Calculated properties

SrPbRu2O6 in I-42m, +2% biaxial strain in the (110) plane; DFT (PBEsol); D(E) averaged from about 0.2 eV below to about 0.2 eV above EF: 0.553 states/eV per atom; spin polarization P close to the Fermi level: -25.09 %; maximum site-projected spin moment: 0.822 μ_B; strain-induced change in total energy: 9.292 meV atom⁻¹; direction-averaged in-plane stress σip (positive for tension): 6.133 GPa
Ga4Se3S in Cm; DFT-LDA; harmonic mean of the directional hole effective masses: 0.241 mₑ